Calculated properties

[HSE06-D3(BJ)//r2SCAN+rVV10] amorphous SiO2 with a surface OH concentration of 4.1 × 10¹⁴ cm⁻², etch step (*O)2SiF2 + H(g) → (*O)SiF2• + *OH (H• breaking the Si-O back bond, from the O side; once the site has reacted with 1 HF), starting coordination of one Si at the site: 2 F at 1.57, 1.58 Å + 2 O at 1.60, 1.61 Å, scissile bond 1.61 Å, A_cell = 1.45 nm² (remark: this method missed its lab check on barriers; a lower path may exist; one patch of a glass that a learned potential made; one site of one small amorphous model; semilocal DFT tends to lower or remove radicals' barriers; the surface is metastable, as it has a lower form): activation barrier (from the adsorbed state) = 1.51 eV, transition-state energy (relative to the separated reactants) = 1.50 eV, reverse barrier = 1.09 eV, overall barrier (largest rise from any state to a later one) = 1.51 eV
[HSE06-D3(BJ)//r2SCAN+rVV10 with a ωB97M-V cluster correction] H-covered Si(111) with one adatom bound to each topmost Si, etch step (*Si)GeF3 + HF(g) → *SiH + GeF4(g) (HF breaking the last Ge-Si back bond), cell area 1.15 nm² (remark: r2SCAN+rVV10 missed its lab check on barriers; a lower path may exist): activation barrier (from the adsorbed state) = 2.34 eV, transition-state energy (relative to the separated reactants) = 2.04 eV, reverse barrier (from the adsorbed products) = 1.85 eV